Computed values

When an N atom (bonded to 3 H, and to Hf of the surface; donating an H bond to O) of intact adsorbed NH3 on aminated (001)-oriented monoclinic HfO₂ with surface densities of 3.8 nm⁻² for bridging NH₂ and 3.8 nm⁻² for bridging OH (areal coverage of 0.95 per square nanometer) is calculated with r²SCAN ΔSCF on r²SCAN+rVV10 geometries (remark: not checked against measurements; the surface is metastable, as it has a lower form), the core-level N 1s binding-energy shift (relative to N bonded to 3 H in gaseous NH3) is -0.49 eV, the initial-state part of the N 1s shift (relative to N bonded to 3 H in gaseous NH3) is 1.46 eV and the final-state (screening) part of the N 1s shift (relative to N bonded to 3 H in gaseous NH3) is -1.95 eV.
We ran r²SCAN on the F-Fe pair (FO–FeGa) in beta-gallium oxide (energetically preferred configuration in each charge state) (remark: the supercell may bias an open shell's anisotropy; not checked against measurements) and found that its slope of the formation energy with tensile biaxial strain in the (001) plane (charge +1, Fermi level at the valence band top) is -40 meV/% and its slope of the formation energy with tensile strain under uniaxial stress along [100] (charge +1, Fermi level at the valence band top) is 7 meV/%.
We ran r²SCAN+rVV10 on hexagonal La₂O₃(0001) + 11.6 HBr/nm² (adsorbed on the bare surface) (surface unit cell of 1.20 nm²) (remark: a rebuilt layer, which a real surface needn't reach; from a provisional projection) and found that its mean ICOHP of the intact back bonds to La before the modification (surface O bonded to 1 H of the added atoms) is -2.07 eV and its mean ICOHP of the intact back bonds to La after the modification (surface O bonded to 1 H of the added atoms) is -2.91 eV.
We ran r²SCAN on O trapped at a vacancy of C in NbC (Fm-3m) (O next to 6 Nb) and found that its shortest O-Nb distance is 2.39 Å and its distance of O from the nearest ideal C site (a vacated one) is 0.00 Å.
We ran RPBE on a regular Si-O bond near the interface of HfO2 on Si(001) (0.1 Å into the Si from interface 2, the lower (001) face of Si against HfO2, total charge 0, reaction: Si-O + H2 → Si-H + H-O) (remark: one path at one site in one model; not checked against measurements) and found that its energy of the initial state relative to the neutral site alone and H2 in the gas is 0.55 eV and its energy of the transition state relative to the neutral site alone and H2 in the gas is 2.80 eV.
We ran r²SCAN on an In atom (bonded to 6 O; 3.76 Å from the defect) at interstitial H (charge +1; as a hydroxyl; nearest metals Ga at 2.3 Å, Ga at 2.5 Å, In at 2.5 Å, Ga at 2.6 Å and Ga at 3.0 Å) in a-InGaO (In:Ga = 1:5) (remark: such values missed their lab check, which had only other elements; a learned potential made the glass) and found that its quadrupole coupling C_Q of ¹¹⁵In is 165 MHz and its field-gradient asymmetry η is 0.38.
We ran r²SCAN ΔSCF on the F-Y pair (FO–YZr) in ordered Hf₀.₅Zr₀.₅O₂ (Pc, monoclinic) (polar orthorhombic phase, Hf and Zr in alternate (001) planes, charge -2, on the O site with 2 Zr at 2.04 to 2.16 Å and 1 Hf at 2.13 Å, atom: F with 1 Hf at 2.10 Å, 1 Y at 2.19 Å, 1 Zr at 2.32 Å and 5 O at 2.46 to 2.69 Å, part of the defect) (remark: such values missed their lab check, which had only other elements) and found that its core-level F 1s binding-energy shift (relative to F on O's site at charge +1) is -0.81 eV, its initial-state part of the F 1s shift (relative to F on O's site at charge +1) is -0.72 eV and its final-state (screening) part of the F 1s shift (relative to F on O's site at charge +1) is -0.09 eV.
When a near-interface Si dangling bond with one Si–Si and two Si–O back bonds in a stack of SiO₂ on Si₀.₇₅Ge₀.₂₅(110) coherently strained to Si (1.4 Å into the amorphous SiO2 from interface 1, total charge 0, reaction: Si-H + NH3 → Si-NH2 + H2) is calculated with r²SCAN (remark: one path at one site in one model; an end point may not be fully relaxed; more than one step, with one saddle converged; not checked against measurements), the forward barrier is 0.86 eV and the reverse barrier is 0.89 eV.
We ran r²SCAN on Zn/Sn co-doped rocksalt AlN with 12.5% Zn and 12.5% Sn on the cation sites (no applied stress, one SQS realization with cell contents Al₃₆Zn₆Sn₆N₄₈) (remark: the same calculation in r2SCAN+rVV10 missed its lab check) and found that its energy relative to the wurtzite phase is 442.6 meV per formula unit.
When an N vacancy near the interface of Si3N4 on the polar faces of GaN (5.1 Å into the amorphous Si3N4 from interface 1, the Ga face, (0001), of GaN against Si3N4) is calculated with HSE (remark: one site in one model; a metastable level; includes a wider rearrangement of the stack; the carrier is trapped on other atoms nearby; its rebonding leaves an atom further out short of a bond; this method missed its lab check), the transition level above valence band of GaN (+3/+2) is 1.36 eV.
We ran rev-vdW-DF2 on an ordered monolayer of the sulfonic acid C4H10O3S (R-SO3H → RSO3* + H*, R = butyl, H* on a surface anion) on bare wurtzite ZnO(10-10) (2.39 molecules per nm², 2 per cell) (remark: this kind of calculation missed its lab check) and found that its monolayer thickness (from the uncoated surface's top atom to the molecules', not counting H) is 4.6 Å.
When SiMe3(NMe2) adsorbed on amorphous Ta2O5 with 4.7 OH per nm² (coverage 0.79 per nm², intact) is calculated with r²SCAN+rVV10 (remark: not checked against measurements; one small patch, and a learned potential made the glass; the surface is metastable, as it has a lower form; at best metastable, as a reacted form is lower in r2SCAN+rVV10), the adsorption energy (negative if bound) is -1.34 eV.
We ran r²SCAN+rVV10 on the reaction Be (adatom) + Al (top layer) → Be (top layer) + Al (adatom) (incorporation of an adatom) on clean AlAs(110) (1.36 nm² cell) and found that its change in the cell's outward dipole (with Be in the top layer, and the Al atom that it displaced as an adatom nearby, from the slab with Be as an adatom) is 0.07 e Å.
When Ag at an interstitial site (Agᵢ) in cubic zinc sulfide (under the most favourable growth conditions for the dopant, Δμ_Ag = 0 eV relative to the elemental phase) is calculated with r²SCAN with HSE06 band edges (remark: a lower state may be missing; not checked against measurements), the formation energy with Fermi level at valence band top (charge +1) is 0.68 eV, the formation energy with Fermi level at valence band top (charge 0) is 3.86 eV, the formation energy with Fermi level at valence band top (charge -1) is 6.92 eV and the formation energy with Fermi level in mid gap is 2.37 eV.
When Crᵢ migration in zinc-blende boron nitride (path: the lowest for long-range travel, charge +2) is calculated with GGA-PBEsol (remark: not checked against measurements), the lowest principal value of the saddle's elastic dipole less the ground state's orientation average (positive if it expands the crystal) is -19.9 eV, the middle principal value of the saddle's elastic dipole less the ground state's orientation average (positive if it expands the crystal) is -5.0 eV and the highest principal value of the saddle's elastic dipole less the ground state's orientation average (positive if it expands the crystal) is 33.5 eV.
When the reaction SiH3Br* → SiH2Br* + H* on Mo/Si-terminated tetragonal MoSi2(110) is calculated with harmonic transition-state theory on RPBE//rev-vdW-DF2 (remark: it probably has a faster way to split; the saddle is mainly another motion than the bond's breaking; further bonds break past the saddle), the log10 of the forward rate constant in s⁻¹ (200 °C) is 8.0, the log10 of the forward rate constant in s⁻¹ (300 °C) is 8.9, the log10 of the forward rate constant in s⁻¹ (400 °C) is 9.6, the log10 of the backward rate constant in s⁻¹ (300 °C, per site at unit coverages) is 8.8 and the log10 of the reaction probability per collision from the gas (300 °C) is -0.4.